Simulation summary

Formula	Space group	Case	Functional	Result
ferroelectric LiTaO3	R3c	+1% uniaxial strain along [11-20]	DFT-LDA	energy difference ΔE with respect to the unstrained lattice 0.664 meV atom⁻¹; uniaxial stress (tension positive) 2.116 GPa
MoN2Ti	P3m1	-	r2SCAN meta-GGA	D(E) averaged from about 0.2 eV below to about 0.2 eV above E_F 0.404 states/eV per atom; spin polarisation near the Fermi level -13.33 %; maximum site-projected spin moment 0.455 μ_B
Ba3O9Sn2Zr	P4/mmm	+2.4% biaxial strain in the (001) plane, other dimensions held	DFT (PBE)	mean distance to the closest neighbouring atom 2.291 Å; shortest center-to-vertex distance in the Ba coordination polyhedron 2.976 Å; first-shell Ba bond distance (max.) 3.044 Å
HfPtSi	F-43m	+1% biaxial strain in the (110) plane	PET-MAD-S 1.6 (machine-learned potential)	energy difference ΔE with respect to the unstrained lattice 3.225 meV atom⁻¹; average in-plane stress (tensile positive) 2.700 GPa